Simulation summary

* InGaAs2, recoiling Ga atom, CuAu-ordered zinc blende structure, bonded to 4 As, 144-atom cell at 0 K, kicked along [0.33 -1 -0.5], 25° from pointing at a bonded neighbour, on a line that passes 1.0 Å from the As atom 2.3 Å ahead, one trajectory after a recoil of 11.9 eV: r2SCAN molecular dynamics time of the highest potential energy 191.7 fs, distance of the struck atom from its site (at the highest potential energy) 2.62 Å, closest As-As approach in the cell 2.29 Å, closest As-Ga approach in the cell 1.80 Å, closest As-In approach in the cell 2.37 Å, closest Ga-Ga approach in the cell 2.33 Å
* complex of IrHCl2 with SiCl(CH3)3 formed when IrCl3 and SiH(CH3)3 exchange ligands in the gas phase, spin triplet: ωB97X-D3(BJ) Ir-Cl distance (bond that the reaction breaks) 2.60 Å, Ir-Cl Mayer bond order (bond that the reaction breaks) 0.28, Si-H distance (bond that the reaction breaks) 4.73 Å, Si-H Mayer bond order (bond that the reaction breaks) 0.00, Ir-H distance (bond that the reaction forms) 1.53 Å, Ir-H Mayer bond order (bond that the reaction forms) 0.96
* interstitial H near the interface of amorphous Al2O3 on monolayer WSe2, 0.4 Å into the monolayer WSe2 from interface 2, bonded to 1 O at charge +1, bonded to 1 Al at charge -1: TASK (remark: one site in one model; a metastable level in HSE06; its depth differs with its charge; the same calculation in HSE06 missed its lab check) transition level above valence band of monolayer WSe2 (0/-1) 0.34 eV
* α-Al2O3, Ta interstitial defect, charge 0, spin 1/2, about C1 symmetry, nucleus: O with 3 Al at 1.81 to 1.93 Å and 1 Ta at 2.18 Å, 2.18 Å from the atom with the most spin: HSE06 hybrid DFT isotropic ¹⁷O hyperfine coupling a -0.57 MHz, axial ¹⁷O hyperfine coupling b (A∥ = a + 2b) -5.12 MHz, net spin on the atom (in its Voronoi cell) 0.050 electrons, net p spin on the atom (in its PAW sphere) 0.014 electrons
* Ni (space group No. 225), free-standing 0.48 nm diameter [100] nanowire, periodic cell containing 6 atoms: DFT (PBEsol) density of states at the Fermi level 1.73 states/(eV atom)
* bare, unpassivated (001) surface of the C54 polymorph of TiSi2, reacted Mo(CO)6 (split into C6MoO5 (on Si and Ti) and O (on Si and Ti)), areal coverage of 0.64 per square nanometer: r2SCAN on r2SCAN+rVV10 geometries (remark: the thin slab distorts; the surface is metastable, as it has a lower form; other products may be lower) work function with the adsorbate 4.52 eV
* amorphous In-Zn oxide (In:Zn = 5:1), O atom (of a hydroxyl; neighbours In at 2.19 Å (which has 5 O), In at 2.22 Å (6 O), In at 2.44 Å (6 O); H at 0.984 Å; 0.98 Å from the defect) at interstitial H (charge -1; as a hydroxyl; nearest metals In at 2.5 Å, In at 2.6 Å, In at 2.6 Å, In at 2.8 Å and In at 2.9 Å): r2SCAN meta-GGA (remark: not checked against measurements; a learned potential made the glass; it may ionize in a larger cell; metals trap two of the electrons, and in HSE06 such forms are almost never as stable as charge +1; without the cell's charged background, about 0.2 eV higher per unit of positive charge; with the core hole its sign may differ) initial-state O 1s binding-energy shift (relative to its element's mean in the defect-free film) 0.57 eV, initial-state O 1s binding-energy shift (relative to the same atom without the defect) -0.03 eV
* gas-phase adduct of AlCl2F with HF preceding protonolysis to AlClF2 and HCl, in the singlet electronic state: ωB97M-V//ωB97X-D3(BJ) (remark: not checked against measurements) enthalpy at 298 K relative to the separated reactants -60.5 kJ/mol
* reaction Al(CH3)2Cl* → Al(CH3)Cl* + CH3* on Al/Sc-terminated Al3Sc(111) precovered with 5.2 I per nm², surface cell area 1.16 nm²: harmonic transition-state theory on rev-vdW-DF2 (remark: this method missed its lab check on clean surfaces' barriers; the layer rearranges into a higher form than its reference, and a lower one may exist; any barrier to entering the layer is left out; may be too fast, as any rise to the separated fragments isn't counted) log10 of the reaction probability per collision from the gas (300 °C, if the layer doesn't block it) -5.4
* WBr3I2 + HI → WBr2I3 + HBr TS (protolysis, gas phase), on the doublet potential energy surface: ωB97X-D3(BJ) H-Br distance (forming bond) 1.77 Å, H-Br Mayer bond order (forming bond) 0.37
* non-crystalline In-Zn oxide of metal composition In:Zn = 2:1, In atom (neighbours O at 2.02, 2.27, 2.27 and 2.30 Å; H at 1.77 Å; nearest metal In at 3.01 Å; 1.77 Å from the defect) at an O vacancy holding one H (charge -1; as H on metal; the missing O was bonded to 3 In and 1 Zn; nearest metals In at 1.8 Å, In at 2.3 Å, Zn at 2.7 Å, In at 3.7 Å and In at 3.8 Å): r2SCAN meta-GGA (remark: such values missed their lab check, which had only other elements; a learned potential made the glass; it may ionize in a larger cell; metals trap two of the electrons, and in HSE06 such forms are almost never as stable as charge +1) quadrupole coupling C_Q of ¹¹⁵In -438 MHz, field-gradient asymmetry η 0.29
* α-Ga2O3, Sr-on-Ga substitution: r2SCAN meta-GGA distance from the Sr atom to its nearest neighbour, O (charge +3) 2.27 Å, displacement of the Sr atom from the lattice site (charge +3) 0.69 Å, distance from the Sr atom to its nearest neighbour, O (charge 0) 2.21 Å, displacement of the Sr atom from the lattice site (charge 0) 0.45 Å, distance from the Sr atom to its nearest neighbour, O (charge -1) 2.21 Å, displacement of the Sr atom from the lattice site (charge -1) 0.40 Å
* (101)-oriented alpha-cristobalite SiO2 with 4.9 Q3 Si-OH surface sites per nm², band of the antisymmetric Ru-C stretch of C bonded to O and Ru (one mode per cell) at the reacting site after the step O-Ru(C5H5)(CO)2* + H2O → O-Ru(OH)(CO)2* + CpH (earlier: RuCpEt(CO)2 binds at O-H and loses Et as C2H6), cell area 1.6 nm²: r2SCAN+rVV10 (remark: not checked against measurements; the product may have lower forms; less sure, as it couples to atoms that were held) infrared intensity (per cell, field normal to the surface) 0.6 km/mol
* HfZrO4 (space group No. 7), pair made of a H interstitial defect and a W-on-Hf substitution, total spin moment of 1 μB in the 0 charge state and 2 μB in the -1 charge state, with a metastable structure in the -1 charge state: DD-r2SCAN (remark: such values missed their lab check) relaxation energy (charge 0, from the geometry of charge -1) 1.57 eV, relaxation energy (charge -1, from the geometry of charge 0) 1.60 eV
* polar orthorhombic (Pca21) Hf0.5Zr0.5O2 with Sr on 3.12% of the cation sites and Ta on 6.25% of the cation sites, stress-free, one quasi-random Zr15Hf14Ta2SrO64 cell, lowest unconstrained path found for polarization reversal in 32 formula units: DFT (PBEsol) (remark: not checked against measurements) switching barrier 45.6 meV per formula unit
* gaseous Ti(NMe2)3(O2CH), name: tris(dimethylamido)(formato)titanium: ωB97X-D3(BJ) shortest Ti-N distance (center to ligand) 1.859 Å, longest Ti-N distance (center to ligand) 1.883 Å, shortest Ti-O distance (center to ligand) 2.142 Å, longest Ti-O distance (center to ligand) 2.260 Å, smallest N-Ti-N angle 102 degrees, largest N-Ti-N angle 108 degrees
* slab of Pca2_1 Hf0.5Zr0.5O2(111) in contact on both sides with the (111) surface of short-circuited platinum electrodes, 6 cation planes thick, ordered alloy, fcc Pt strained to fit the film, abrupt single-domain model, polarization counted from cubic fluorite, with Ta in place of all the outermost cations and 1/2 O added for each outermost cation at its top interface, polarized away from the top interface: LDA on r2SCAN+rVV10 geometries (remark: not checked against measurements; an electrode reconstructed) out-of-plane electric field in the film (negative if it opposes the polarization) 3.1 MV/cm
* wurtzite BeO (space group No. 186), migration of the Au interstitial, path: the lowest for long-range travel within one plane, charge +1: DFT (PBEsol) (remark: a rival form or path lies close; not checked against measurements) lowest principal value of the saddle's elastic dipole less the ground state's orientation average (positive if it expands the crystal) -5.5 eV, middle principal value of the saddle's elastic dipole less the ground state's orientation average (positive if it expands the crystal) 2.5 eV, highest principal value of the saddle's elastic dipole less the ground state's orientation average (positive if it expands the crystal) 11.5 eV
* monoclinic (P21/c) Hf0.5Zr0.5O2 with N on 3.12% of the anion sites and F on 3.12% of the anion sites, fully relaxed, single Hf16Zr16O60N2F2 SQS: HSE06 on r2SCAN+rVV10 geometries (remark: not checked against measurements) highest filled level relative to the polar Pca21 phase's (aligned at the anions) 0.02 eV, lowest empty level relative to the polar Pca21 phase's (aligned at the anions) -0.20 eV
* WC-type TaN, diffusion of the S_N-V_N complex, path: the lowest for long-range travel within one plane: DFT (PBEsol) (remark: a rival form or path lies close; not checked against measurements) migration volume (positive if pressure raises the barrier) 2.0 Å³, slope of the migration barrier with tensile biaxial strain in the (001) plane -76 meV/%, slope of the migration barrier with tensile strain under uniaxial stress along [100] (minimum over orientations) -72 meV/%, slope of the migration barrier with tensile strain under uniaxial stress along [100] (maximum over orientations) 64 meV/%
* reactant complex of the gas-phase reaction Hf(MeCp)2(CH3)2 + HOSiH2OSiH2OH → Hf(OSiH2OSiH2OH)(MeCp)2(CH3) + CH4, singlet; path: direct proton transfer from the second OH; second reactant: a molecular model of a pair of neighbouring silanols; surface modeled: silica: PW6B95-D3(BJ)//ωB97X-D3(BJ) (remark: not checked against measurements) enthalpy at 298 K relative to the separated reactants -35.1 kJ/mol
* reaction Mo(C6H6)2(g) + 3 SiH2Cl2(g) → MoSi2(s) + 2 C6H6(g) + SiCl2(g) + H2(g) + 4 HCl(g): r2SCAN+rVV10//rev-vdW-DF2 (remark: this method missed its lab check, putting depositions too far uphill) electronic reaction energy 1.78 eV, reaction free energy with each gas at 1 bar (200 °C) -0.84 eV, reaction free energy with each gas at 1 bar (300 °C) -1.36 eV, reaction free energy with each gas at 1 bar (400 °C) -1.87 eV
* pristine platinum (111) substrate, C atom (in C11H10Co2O5; bonded to O and Co; C-O 1.14 Å, C-Co 1.72 Å) of the adsorbed product of the step CCTBA → CO* + C11H10Co2O5* (CCTBA dissociates at its Co-C bond), areal coverage of 0.94 per square nanometer: r2SCAN ΔSCF on r2SCAN+rVV10 geometries (remark: its lab check passed, but had no case like this; the program warned about the relaxation's electronic state; the product may have lower forms) core-level C 1s binding energy (from the Fermi level, calibrated to one measured line) 286.19 eV
* elementary step SiH3Cl* → SiH2Cl* + H* on TaSi2(10-12) (Si termination) with CH3O pre-adsorbed at 7.9 per nm², surface cell area 1.53 nm²: RPBE//rev-vdW-DF2 (remark: the layer has a lower arrangement that the search missed; the saddle has no imaginary mode on a rigid slab; the surface itself rearranges; the search may have missed a lower arrangement of the layer; may include a further rebuilding of the surface; the saddle is mainly another motion than the bond's breaking) energy of the transition state less that on the clean surface, both relative to the gas 1.24 eV
* aqueous equilibrium [MoO2(HPO4)(OH)(H2O)2]⁻ ⇌ [MoO3(HPO4)]²⁻ + 2 H2O + H⁺, ligand, in any protonation state: phosphate: ωB97M-V/SMD//B3LYP-D4 with no outer waters and a literature proton hydration energy (remark: this method missed its lab check; the method's mean absolute error on like measurements is 4.1 log units) pKa at 25 °C 0.5, standard Gibbs energy of reaction at 25 °C 2.9 kJ/mol
* Si–C bond breaking by HF2⁻ ions in aqueous solution for Si(OH)3–CH2F, a cluster model of an unexposed or plasma-treated low-k dielectric film, 3 additional explicit water molecules, 1 M etchant, associative mechanism: PBE0-D3(BJ)/SMD//B3LYP-D4 (remark: this method missed its lab check) Gibbs energy of the reactant complex relative to the separated reactants (25 °C) 5.2 kJ/mol, Gibbs energy of the first transition state relative to the separated reactants (Si-F forms and H transfer, 25 °C) 41.9 kJ/mol, Gibbs energy of the intermediate relative to the separated reactants (adduct, 25 °C) 30.9 kJ/mol, Gibbs energy of the second transition state relative to the separated reactants (Si-C breaks and H transfer, 25 °C) 138.8 kJ/mol, Gibbs energy of the product complex relative to the separated reactants (25 °C) -107.4 kJ/mol
* otherwise H-saturated Si(110) surface, band of the bend of SiH bonded to three Si (4 modes per cell) at the reacting site after the step SnH4(g) → SnH3* + H* (at two bonded surface atoms (bare Si and bare Si)), cell area 1.3 nm²: rev-vdW-DF2 (remark: the product may have lower forms) harmonic wavenumber (intensity-weighted mean) 608 cm-1
* amorphous InGaZnO_x (In/Ga/Zn molar ratio 2/3/1), Ga atom (bonded to 5 O at 1.84 to 2.34 Å), quenched structure 3, no defects: LAK on r2SCAN geometries (remark: such values missed their lab check; a learned potential made the glass) quadrupole coupling C_Q of ⁷¹Ga -5.7 MHz
* the reaction Ni(CH2CHCH2)* → Ni* + CH2CHCH2* on Ni/Si-terminated NiSi(010) (axes b < a < c): rev-vdW-DF2 (remark: this method missed its lab check; only an estimate, as no saddle converged) activation barrier from the adsorbed reactant 0.75 eV
* ZnO:Mn (P63mc, [Mn] = 2.6×10²¹ cm⁻³, 6.25% of Zn sites), neutral dopants in a periodic supercell, undoped r2SCAN lattice parameters, without SOC: LAK on r2SCAN geometries (remark: not checked against measurements; the valence band edge is ill-defined) calculated mean energy of the lowest majority-spin Mn d level in the gap (above the valence band edge) 0.080 eV, calculated bottom of the lowest majority-spin Mn d level in the gap (above the valence band edge) 0.01 eV, calculated top of the lowest majority-spin Mn d level in the gap (above the valence band edge) 0.19 eV, filling of the lowest majority-spin Mn d level in the gap 100 %, share on Mn of the lowest majority-spin Mn d level in the gap 70 %
* bulk diffusion of Si in W: DFT (PBEsol) (remark: the same calculation in r2SCAN missed its lab check) energy of the substitutional Si above the most stable state of Si there 0.00 eV, energy of the pair of substitutional Si and a vacancy on W sites above the most stable state of Si there 3.13 eV
* amorphous In-Ga oxide (In:Ga = 1:5), O atom (of a hydroxyl; neighbours Ga at 1.92 Å (which has 5 O), In at 2.12 Å (5 O); H at 0.968 Å; 0.97 Å from the defect) at an O vacancy holding two H (charge +2; as one H on metal and a hydroxyl; the missing O was bonded to 3 Ga; nearest metals Ga at 1.9 Å, Ga at 1.9 Å, Ga at 3.1 Å, Ga at 3.8 Å and Ga at 3.9 Å): HSE06 on r2SCAN geometries (remark: such values missed their lab check; a learned potential made the glass; the sign means little, as η is near 1) quadrupole coupling C_Q of ¹⁷O -5.89 MHz, field-gradient asymmetry η 0.98